* clean Mo(110) surface versus an a-SiO2 surface with 4.1 OH groups per nm², initial uptake of MoCl5 after the inhibitor pivalic acid (100 Pa; a layer with a one-molecule gap in each cell wherever it stays), precursor at 10 Pa: transition-state theory on optB88-vdW//r²SCAN+rVV10 (no better than guessing on published processes) (remark: r2SCAN+rVV10 missed its lab check on sticking probabilities; first steps on ideal surfaces, not a film's selectivity; one patch of a glass that a learned potential made; the slab has a lower form; this approach missed its lab check on selectivity) log10 of the Mo(110)/SiO2 uptake rate ratio at 250 °C 3.2